DFT results

compound	space group	case	theory	result
Al2HfTe4	#194	-	r²SCAN+rVV10	magnetic moment 0.0 μB/atom
silicon monophosphide (SiP)	#87	temperature: 300, carriers: holes, doping: 19	r2SCAN	calculated band gap of the bands used 1.12 eV
PdPt2P6	Pbca	-	r²SCAN+rVV10	density 8.09 g/cm³; energy above competing phases 16 meV/atom; cohesive energy 4.90 eV/atom
Mn4FeGe3	#162	(11-22)-oriented surface	r2SCAN	surface energy 1.3 J/m2
gallium(II) oxide (GaO)	#61	(012)-oriented surface	r2SCAN	surface energy 1.2 J/m2
SrThTa2O8	C2	-	MPB, on r²SCAN with the gap of HSE06	shortest wavelength at which a waveguide's dispersion is anomalous 568 nm
Be2GeO4	#58	-	r²SCAN, at 300 K with vibrations	volume at 300 K with vibrations by r2SCAN 8.07 Å³ per atom
UNbO5	#57	-	r2SCAN	largest atomic moment 0.87 μB; magnetisation 0.00 T; lead of parallel spins over the best other order -10 meV per magnetic atom